Computed values

At the r²SCAN+rVV10 level, the added Zr atom (originally bonded to 6 F) carrying 2 py (py = pyridine) on β-ZrF4(100) with one added ZrF4 unit (1.54 nm² cell) (remark: a state may be metastable; crowded by its periodic images) shows an atomic charge of Zr from Bader analysis of 2.79 e, a Q_Bader(ligands, total) of 0.31 e, a displacement of the Zr atom toward the vacuum of 0.47 Å, a bond length from the Zr atom to its nearest bonded surface atom of 2.11 Å and a number of bonds anchoring the zirconium atom to the surface that remain of 3.
According to r²SCAN+rVV10, Zr on Mo's site in 2H-MoS2 [P63/mmc] has a Bader charge of the Zr atom in charge state 0 of 1.89 e, a Bader charge of the Zr atom in charge state -1 of 1.87 e and a Bader charge of the Zr atom in charge state -2 of 1.84 e.
At the r²SCAN+rVV10 level, a top Zr atom (originally bonded to already come out onto the surface, 6.4 Å from its site, and has 6 F) carrying 3 CH3 (the surface has 3 F fewer) on fluorinated (-111) surface of monoclinic ZrO2 with 18.0 F atoms per nm² (in a rebuilt form of the surface, 1.33 nm² cell) (remark: the surface has many rebuilt forms, and lower ones may exist; the surface is metastable, as it has a lower form) shows an atomic charge of Zr from Bader analysis of 2.36 e, a Q_Bader(ligands, total) of -1.50 e, a displacement of the Zr atom toward the vacuum of -0.12 Å, a bond length from the Zr atom to its nearest bonded surface atom of 2.27 Å and a number of bonds anchoring the zirconium atom to the surface that remain of 3.
According to DFT (r2SCAN), the point defect Zr_Sr in cubic SrTiO3 has a Bader charge of the Zr atom in charge state +2 of 2.64 e.
According to r²SCAN+rVV10, a top Zr atom (originally bonded to 6 F) carrying 2 PMe3 on β-ZrF4(-111) (1.80 nm² cell) (remark: a state may be metastable) has an atomic charge of Zr from Bader analysis of 2.71 e, a Q_Bader(ligands, total) of 0.44 e, a displacement of the Zr atom toward the vacuum of 0.05 Å, a bond length from the Zr atom to its nearest bonded surface atom of 1.98 Å and a number of bonds anchoring the zirconium atom to the surface that remain of 5.
According to DFT (r2SCAN), the point defect Zr_Ta in B-Ta2O5 has a Bader charge of the Zr atom in charge state +1 of 2.68 e and a Bader charge of the Zr atom in charge state -1 of 2.71 e.
At the r²SCAN+rVV10 level, the point defect Zr_Ga in zinc-blende GaSb [F-43m, cubic] (remark: this charge state isn't settled) shows a Bader charge of the Zr atom in charge state -1 of 1.30 e.
According to DFT (r2SCAN), the point defect Zr_Cu in cuprite (Cu2O) has a Bader charge of the Zr atom in charge state +3 of 2.38 e and a Bader charge of the Zr atom in charge state +1 of 2.34 e.
At the DFT (r2SCAN) level, the point defect Zr_Y in cubic Y2O3 [Ia-3, cubic] (on the 8a site with 6 O neighbours at a mean 2.28 Å) shows a Bader charge of the Zr atom in charge state +1 of 2.66 e.
According to r²SCAN+rVV10, the point defect Zr_W in 2H-WSe2 (remark: this charge state isn't settled) has a Bader charge of the Zr atom in charge state 0 of 1.77 e.
At the DFT (r2SCAN) level, Zr on Si's site in α-Si3N4 [P31c] (on the 6c site with 4 N neighbours at a mean 1.74 Å) shows a Bader charge of the Zr atom in charge state 0 of 2.39 e, a Bader charge of the Zr atom in charge state -1 of 2.06 e, a Bader charge of the Zr atom in charge state -3 of 1.84 e and a Bader charge of the Zr atom in charge state -4 of 2.02 e.